Simulation summary

crystal & space group & case & functional & remark & result \\
\hline
initially clean monoclinic HfO2(-111) with 1.5 O per nm² each replaced by 2 F & - & surface unit cell of 1.31 nm² & r2SCAN+rVV10 & from a provisional projection & mean ICOHP of the intact back bonds to O before the modification (surface Hf bonded to 1 F of the added atoms) -4.35 eV; mean ICOHP of the intact back bonds to O after the modification (surface Hf bonded to 1 F of the added atoms) -4.44 eV \\
amorphous Ta2O5 with 4.7 OH per nm², carrying the product of O-H* + Ru(tmm)(CO)3 → O-Ru(CO)3(tmm·H)* & - & reaction Ru(CO)3(tmm·H)* + H2 → Ru(CO)2(tmm·H)(H2)* + CO, 1.27 nm² cell & rev-vdW-DF2//r2SCAN+rVV10 & not checked against measurements; one patch of a glass that a learned potential made; the slab has a lower form & reaction energy (from the separated reactants to the adsorbed products) 0.78 eV; reaction energy (from the separated reactants to the separated products) 1.05 eV; desorption energy of the gaseous product 0.26 eV \\
Ni(PF3)4 adsorbed on α-cristobalite SiO2(101) with 4.9 single silanols per nm² & - & coverage 0.61 per nm², intact & RPBE-D3//r2SCAN+rVV10 & the same calculation in r2SCAN+rVV10 missed its lab check & adsorption energy (negative if bound) -0.58 eV \\
ScAl7N8 & Cm & interstitial Si, an ordered alloy & DD-RSH-CAM & a lower state may be missing; not converged with the cell's size; this method missed its lab check & transition level above valence band (-1/-2) 4.78 eV; transition level below conduction band (-1/-2) 1.23 eV \\
uncovered TiN(100) surface & - & reaction SiH4 → SiH3* + H* (dissociative adsorption), surface cell area 1.16 nm² & transition-state theory on r2SCAN+rVV10 & this method missed its lab check on barriers; its electronic state is in doubt & log10 of the rate constant of crossing the barrier in s⁻¹ (from the adsorbed state, 300 °C) 8.4; log10 of the rate constant of crossing the barrier in s⁻¹ (from the adsorbed state, 400 °C) 9.1 \\
vacancy–hydrogen complex with two H in one V_O in low-density amorphous InGaZnO4 (5.53 g/cm³) & - & average over sites & DD-PBE0 + transition-state theory with r2SCAN prefactors & a learned potential made the glass; not checked against measurements & log10 of the lowest-barrier hop's rate per second (charge 0, from two H on metals to H2, at 100 °C) -6.5; log10 of the lowest-barrier hop's rate per second (charge 0, from two H on metals to H2, at 250 °C) -0.9; log10 of the lowest-barrier hop's rate per second (charge 0, from two H on metals to H2, at 400 °C) 2.4 \\
anatase TiO2 & - & (101) film at -0.5% biaxial strain, space group C2/m, the ideal anatase cell's axes, single domain at 0 K and fixed strain & r2SCAN+rVV10 with PBEsol's Born charges and ε∞ & this method missed its lab check & mean static permittivity 46.5; static permittivity normal to the film 56.1; static permittivity along a 59.4; static permittivity along b 52.7; static permittivity along c 27.3 \\
amorphous Ga2O3 & - & O atom (bonded to 3 Ga; to 2 Ga without the defect; 3.02 Å from the defect) at an O vacancy holding one H (charge -1; as H on metal; the missing O was bonded to 3 Ga; nearest metals Ga at 1.7 Å, Ga at 1.9 Å, Ga at 2.3 Å, Ga at 3.4 Å and Ga at 3.6 Å) & HSE06 on r2SCAN geometries & such values missed their lab check; a learned potential made the glass; metals trap two of the electrons, and in HSE06 such forms are almost never as stable as charge +1; the sign means little, as η is near 1 & quadrupole coupling C_Q of ¹⁷O -5.43 MHz \\
amorphous phase of In-Ga-Zn-O with 2:1:1 cation stoichiometry & - & O atom (bonded to 2 In and 2 Zn; 3.53 Å from the defect) at an O vacancy (charge +2; the missing O was bonded to 2 In and 2 Zn; nearest metals Zn at 2.2 Å, Zn at 2.4 Å, In at 2.5 Å, In at 2.7 Å and Ga at 2.9 Å) & HSE06 on r2SCAN geometries & such values missed their lab check; a learned potential made the glass; includes a lasting rearrangement of the glass & quadrupole coupling C_Q of ¹⁷O -2.64 MHz \\
amorphous indium-zinc oxide (2:1 In:Zn) & - & O atom (bonded to 3 In and 1 Zn; to 2 In and 1 Zn without the defect; 3.42 Å from the defect) at interstitial H (charge -1; as a hydroxyl; nearest metals In at 2.5 Å, In at 2.8 Å, In at 2.8 Å, In at 3.1 Å and In at 3.4 Å) & HSE06 on r2SCAN geometries & such values missed their lab check; a learned potential made the glass; metals trap two of the electrons, and in HSE06 such forms are almost never as stable as charge +1; includes a lasting rearrangement of the glass & quadrupole coupling C_Q of ¹⁷O 2.84 MHz \\
conversion of adsorbed NbBr5 and adsorbed SiH3 into adsorbed NbBr4 and adsorbed SiH3Br on Si-terminated NbSi2(10-12) & - & - & rev-vdW-DF2 & the surface itself rearranges; the barrier may be too low, as DFT didn't follow the whole path & Nb-Br distance in the transition state (breaking bond) 3.37 Å; Br-Si distance in the transition state (forming bond) 2.74 Å; magnitude of the transition state's imaginary frequency (rigid slab) 30 cm-1; net Bader charge on the adsorbate in the transition state -1.23 e; zero-point correction to the forward barrier -0.02 eV \\
the reaction Ni(CH2CHCH)* → Ni* + CH2CHCH* on Ni(111) & - & - & harmonic transition-state theory on RPBE//rev-vdW-DF2 & - & log10 of the forward rate constant in s⁻¹ (200 °C) 9.1; log10 of the forward rate constant in s⁻¹ (300 °C) 9.7; log10 of the forward rate constant in s⁻¹ (400 °C) 10.1; log10 of the backward rate constant in s⁻¹ (300 °C, per site at unit coverages) 10.8 \\
the gas-phase dissociation HfMeCl2⁺ → HfMeCl⁺ + Cl & - & - & ωB97M-V//ωB97X-D3(BJ) & not checked against measurements & dissociation energy at 0 K 4.96 eV \\
an isolated pair of neutral Na and Au atoms & - & lowest electronic state found, head-on collision, by centre-of-mass energy & scalar-relativistic r2SCAN & not checked against measurements & distance of closest approach (at 1000 eV) 0.544 Å; distance of closest approach (at 3000 eV) 0.3737 Å \\
non-crystalline SiCN hydrogenated to 39 at.% H (cell formula Si36N22C28H54) & - & reaction Si-CH3 + NH3 → Si-NH2 + CH4 of one molecule with one Si-CH3 bond, at one 1.85 Å bond picked for a low product, with the attacked Si bonded to 2 N and 2 C, and the leaving C to 3 H and 1 Si at angles of 108°, 110° and 114° to the bond, in the product & r2SCAN+rVV10 & the glass is a bond-switching model & distance from the attacked Si to the molecule's N 1.70 Å \\
the aqueous cleavage of the Ti-O bond of Ti(OH)3-OTi(OH)3 (a cluster model of TiO2) by two HF & - & 3 further explicit waters, etchant at 1 mol/L, its parts already together, a path on which the metal first binds the new group & ωB97M-V/SMD//B3LYP-D4 & this method missed its lab check; the metal has fewer neighbors than in many solids, so may react far more easily than its film; the metal may hold too few waters; ωB97M-V's barriers on metals are below measured ones; forms with a further bridge, which can be much lower, were left out & Gibbs energy barrier at 25 °C (largest rise from the reactants or any minimum reached first) 37.0 kJ/mol; log10 of the Eyring rate per bond in s⁻¹ (25 °C, 1 mol/L of preassociated etchant) 6.3 \\
antipolar o-ZrO2 (Pbca) with 6.25% of cation sites occupied by Y and 6.25% by Ta & - & ε_xx = ε_yy = +2% referred to the polar phase's (001) plane, this phase's own lowest-energy orientation, one SQS realization, Zr28Y2Ta2O64 & r2SCAN+rVV10 & not checked against measurements & shortest edge of the pseudocubic cell 4.958 Å; middle edge of the pseudocubic cell 5.170 Å; longest edge of the pseudocubic cell 5.379 Å \\
ZnS & F-43m & coherent twin boundary on (111), a rotation twin, under 3% tensile strain along the plane's normal, counting the work against that constant stress & HSE06 on r2SCAN geometries & not checked against measurements & fault energy 0.8 mJ/m² \\
aqueous Zr(OH)2F-OZr(OH)3 + HF2⁻ reaction (Zr–O cleavage, ZrO2 cluster model) & - & extra explicit waters: 3, etchant: 1 M, path: new group binds to the metal first & r2SCAN-D4/SMD//B3LYP-D4 & this method missed its lab check; includes the metal's uptake of water; the metal may hold too few waters; forms with a further bridge, which can be much lower, were left out & Gibbs energy of the reactant complex relative to the separated reactants (25 °C) -65.5 kJ/mol; Gibbs energy of the first transition state relative to the separated reactants (Zr-F forms, 25 °C) -52.9 kJ/mol; Gibbs energy of the first intermediate relative to the separated reactants (with the bond whole and a new group other than water on the metal, 25 °C) -121.9 kJ/mol; Gibbs energy of the second transition state relative to the separated reactants (Zr-F forms, 25 °C) -88.4 kJ/mol; Gibbs energy of the second intermediate relative to the separated reactants (with the bond whole and a new group other than water on the metal, 25 °C) -153.6 kJ/mol; Gibbs energy of the third transition state relative to the separated reactants (Zr-O breaks, 25 °C) -100.9 kJ/mol \\
SiClOH* → OH* + SiCl* on Ru/Si-terminated RuSi(110) with the CsCl structure & - & - & harmonic transition-state theory on RPBE//rev-vdW-DF2 & - & log10 of the forward rate constant in s⁻¹ (200 °C) -0.8; log10 of the forward rate constant in s⁻¹ (300 °C) 1.5; log10 of the forward rate constant in s⁻¹ (400 °C) 3.1; log10 of the backward rate constant in s⁻¹ (300 °C, per site at unit coverages) 7.5 \\
amorphous indium-gallium oxide (3:1 In:Ga) & - & Ga atom (bonded to 4 O at 1.78 to 1.91 Å), sample 2, generated by quenching, no defect introduced & HSE06 on r2SCAN geometries & such values missed their lab check; a learned potential made the glass & quadrupole coupling C_Q of ⁷¹Ga -19.7 MHz \\
hydroxylated α-Al2O3(0001), with 15.3 bridging OH per nm² & - & band of the Si-N stretch of N bonded to two C and Si (one mode per cell) at the reacting site after the step O-H* + SiMe2(NMe2)2 → O-SiMe2(NMe2)* + HNMe2, 1.4 nm² cell & DFT-PBEsol & the product may have lower forms & mean length of the stretching bonds 1.774 Å \\
gas-phase reaction MgCp(vinyl) → MgCp + vinyl & - & - & CCSD(T)//PBE0-D3(BJ) & not checked against measurements & bond dissociation enthalpy at 298 K 303.0 kJ/mol \\
GeSi3 & P-4m2 & Pd on Ge's site, an ordered alloy & DD-RSH-CAM & less sure for a partly filled d or f shell; this method missed its lab check & transition level above valence band (+1/0) 0.14 eV; transition level below conduction band (+1/0) 0.76 eV \\